Simulation summary

Compound	Space group	Method	Result
trigonal BaLaAl2Ge2 (barium lanthanum aluminum germanide)	#164	DFT-r2SCAN	per-atom electron population of the occupied Ba(5p) states 6.0; barium 5p band centre (filled states only, Fermi level at zero) -13.73 eV; per-atom electron population of the occupied La(5d) states 2.2; lanthanum 5d band centre (filled states only, Fermi level at zero) -2.00 eV; per-atom electron population of the occupied La(4f) states 0.1; lanthanum 4f band centre (filled states only, Fermi level at zero) -1.80 eV
Co2RuInN	P4/mmm	DFT-r2SCAN	per-atom electron population of the occupied In(5p) states 2.2; indium 5p band centre (filled states only, Fermi level at zero) -4.00 eV; per-atom electron population of the occupied N(2p) states 4.2; nitrogen 2p band centre (filled states only, Fermi level at zero) -6.98 eV